Calculated properties

| Compound | Symmetry | Theory | Result |
|---|---|---|---|
| orthorhombic RbCuZrTe₃ | Cmcm | r2SCAN | crystallographic density D_x 5.52 g/cc; signed distance to the hull of all other phases (positive above) -28 meV per atom; E_coh 3.82 eV per atom |
| hexagonal CeTiGe₃ | P6₃/mmc | r2SCAN | crystallographic density D_x 6.76 g/cc; signed distance to the hull of all other phases (positive above) -57 meV per atom; E_coh 4.80 eV per atom; N(E_F) 0.32 per eV per atom |
| tetragonal LaAsO₄ | I4₁/amd | r²SCAN+rVV10 | crystallographic density D_x 5.18 g/cc; signed distance to the hull of all other phases (positive above) 26 meV per atom; E_coh 5.75 eV per atom |
| orthorhombic La₃ZnN | Pnma | r²SCAN+rVV10 | crystallographic density D_x 6.46 g/cc; signed distance to the hull of all other phases (positive above) -34 meV per atom; E_coh 4.65 eV per atom; N(E_F) 0.39 per eV per atom |
| hexagonal Ca₂IrO₄ | P-62m | r2SCAN | crystallographic density D_x 6.65 g/cc; signed distance to the hull of all other phases (positive above) 44 meV per atom; E_coh 5.48 eV per atom; N(E_F) 0.18 per eV per atom |
| rhombohedral Sc₃Ti₅N₈ | R-3m | r2SCAN | crystallographic density D_x 5.01 g/cc; signed distance to the hull of all other phases (positive above) 8 meV per atom; E_coh 6.63 eV per atom; N(E_F) 0.36 per eV per atom |
| cubic ordered Cd₀.₂₅Zn₀.₇₅S | P-43m | r²SCAN+rVV10 | crystallographic density D_x 4.39 g/cc; signed distance to the hull of all other phases (positive above) 17 meV per atom; E_coh 3.24 eV per atom |
| tetragonal NaInS₂ | I-42d | r²SCAN+rVV10 | crystallographic density D_x 3.27 g/cc; signed distance to the hull of all other phases (positive above) 68 meV per atom; E_coh 3.54 eV per atom |
| hexagonal AgNiO₂ | P6₃/mmc | r2SCAN | crystallographic density D_x 7.29 g/cc; signed distance to the hull of all other phases (positive above) -44 meV per atom; E_coh 4.11 eV per atom; N(E_F) 0.38 per eV per atom |
| monoclinic Ga₃SiCN₃ | Pm | r2SCAN | crystallographic density D_x 5.47 g/cc; signed distance to the hull of all other phases (positive above) 58 meV per atom; E_coh 4.97 eV per atom |
| huntite-type NdGa₃(BO₃)₄ | - | r2SCAN | crystallographic density D_x 4.98 g/cc; signed distance to the hull of all other phases (positive above) 3 meV per atom |
| rhombohedral VAs₆O₁₂ | R-3 | r2SCAN | crystallographic density D_x 4.23 g/cc; signed distance to the hull of all other phases (positive above) 91 meV per atom; E_coh 4.34 eV per atom; N(E_F) 0.30 per eV per atom |